Simulation summary

Sm2TiAlO6 [R-3] by PBE -> total magnetic moment per atom 1.10 μB/atom